{"formula": "Cd6 S4 Se1 Te1", "sg": "Cm, No. 8", "xc": "r2SCAN", "cell parameter a [Å]": 22.15, "lattice parameter b [Å]": 4.269, "unit-cell edge length c [Å]": 7.377, "calculated density [g cm⁻³]": 5.092, "average distance from each atom to its closest neighbor [Å]": 2.574, "conventional-cell β [°]": 109.3}
{"formula": "C2 Pb1 Si1", "sg": "Pmm2, No. 25", "case": "at a pressure of 1.5 GPa", "xc": "r²SCAN+rVV10", "remark": "doubtful", "average electron speed at the Fermi level [10⁵ m/s]": 7.359}
{"formula": "Fe2CoGe", "sg": "F-43m", "case": "-1% biaxial strain in the (110) plane", "xc": "PBEsol+DMFT", "largest screened d-shell local moment in the paramagnetic phase [μ_B]": 2.435, "highest instantaneous on-site magnetic moment of the d electrons [μ_B]": 2.667}
{"formula": "nickel(II) hexachlorostannate(IV)", "sg": "R-3, No. 148", "xc": "SevenNet-0 (machine-learned potential)", "remark": "without LO-TO splitting", "highest phonon wavenumber at q = 0 (without LO–TO splitting) [cm^-1]": 274}
{"formula": "ordered AlTe0.5Se0.5", "sg": "P-6m2, No. 187", "xc": "HSE06+D3", "cell volume per atom [Å^3/atom]": 28}
{"formula": "Hf1 Ta2 Te6", "sg": "C2/m, No. 12", "case": "at a pressure of 1 GPa", "xc": "r²SCAN+D3(BJ)", "longest Hf–X distance (X = first-shell neighbor) [Å]": 2.850, "volumetric strain [%]": -2.890}
{"formula": "Ag1 Cd1 Pd1 Zn1", "sg": "F-43m, No. 216", "xc": "PBEsol", "cell volume per atom [Å^3/atom]": 16}
{"formula": "As3 Ga4 In3 P4", "sg": "R3m, No. 160", "case": "under biaxial strain of -4.5% in the (0001) plane, other dimensions fixed", "xc": "PBEsol", "remark": "doubtful: the gap is so narrow that the bands may be inverted", "directional harmonic mean hole mass ⟨1/mh*⟩⁻¹ [m_0]": 0.163}